crystal, system, functional, longest Rh-C bond length in the adsorbate [Å]
Rh(acac)(cod) adsorbed on Rh(111) precovered with 5.1 O per nm², "1.57 nm² cell, acac: acetylacetonate, cod: 1,5-cyclooctadiene", rev-vdW-DF2, 2.19